Simulation summary

DFT (r2SCAN) run on Y2W2C3 (C2/m) finished: Fermi-level DOS including spin-orbit effects = 0.20 per eV per atom, E_coh (SOC) = 7.02 eV per atom
DFT (r2SCAN) run on AgAu14Ge (Amm2) finished: Fermi-level DOS including spin-orbit effects = 0.36 per eV per atom
DFT (r2SCAN) run on TaNbB2 (Amm2) finished: Fermi-level DOS including spin-orbit effects = 0.21 per eV per atom, E_coh (SOC) = 7.43 eV per atom
DFT (r2SCAN) run on Hf3Zn2Ga4 (C2/m) finished: Fermi-level DOS including spin-orbit effects = 0.19 per eV per atom
DFT (r2SCAN) run on Mg2NiPt (Cmmm) finished: Fermi-level DOS including spin-orbit effects = 0.24 per eV per atom, E_coh (SOC) = 3.77 eV per atom
DFT (r2SCAN) run on La2IrGa7 (P-4m2) finished: Fermi-level DOS including spin-orbit effects = 0.38 per eV per atom
r2SCAN+rVV10 run on AgBiAuSe3 (P21/m) finished: Fermi-level DOS including spin-orbit effects = 0.49 per eV per atom
DFT (r2SCAN) run on CaAu4Si2 (Cmmm) finished: Fermi-level DOS including spin-orbit effects = 0.38 per eV per atom
r2SCAN+rVV10 run on Ba2SnGeN (P21/m) finished: Fermi-level DOS including spin-orbit effects = 0.30 per eV per atom
DFT (r2SCAN) run on Nb14VW (P4/mmm) finished: Fermi-level DOS including spin-orbit effects = 1.15 per eV per atom, E_coh (SOC) = 6.32 eV per atom
r2SCAN+rVV10 run on Pr3RuI3 (P21/m) finished: Fermi-level DOS including spin-orbit effects = 0.10 per eV per atom
DFT (r2SCAN) run on Fe5Pt6Cu (Cmmm) finished: Fermi-level DOS including spin-orbit effects = 0.47 per eV per atom, E_coh (SOC) = 5.12 eV per atom